Simulation summary

Cl-covered cubic TaN(100) at a coverage of 10.4 Cl atoms/nm², starting from the clean surface, 0.77 nm² cell | rev-vdW-DF2//r2SCAN+rVV10 (remark: a rebuilt layer, which a real surface needn't reach; r2SCAN+rVV10's magnetism here may be an artefact; the slab may be too thin; the starting surface has a lower form) | work function: 5.27 eV | change in work function from the unmodified surface: 1.75 eV
one Ti atom on free-standing graphene with a divacancy whose 4 rim atoms are replaced by N and O in turn, where it lands, in a periodic sheet of 70 atoms | r2SCAN+rVV10 | work function (on the atom's side): 3.69 eV
Co in Fm-3m, free-standing 2.2 nm thick (111) film, 11 atomic layers | PBEsol (remark: this method missed its lab check on elements' work functions) | work function: 5.18 eV
overlayer of (CH₃)₃CN on Si-terminated Mo₃Si(110), 2.03 nm² cell | rev-vdW-DF2 | work function (0.5 per nm²): 4.41 eV | mean Bader charge per adsorbate (0.5 per nm²): -1.17 e | work function (1.0 per nm²): 4.17 eV | mean Bader charge per adsorbate (1.0 per nm²): -1.18 e | work function (1.5 per nm²): 3.97 eV | mean Bader charge per adsorbate (1.5 per nm²): -1.18 e